We ran r2SCAN+rVV10 on the ligand transfer F* + AlCl(CH3)2 → Cl* + AlF(CH3)2, which hands Cl to a top Si atom (originally bonded to 3 O and 1 F) on SiO2(101) (α-cristobalite) with 4.9 F nm⁻² (1.63 nm² cell) (remark: not checked against measurements; the by-product is still bonded) and found that its ΔE_rxn (separated reactants → adsorbed products, before desorption) is -0.03 eV and its reaction energy of the product desorption step is 0.35 eV.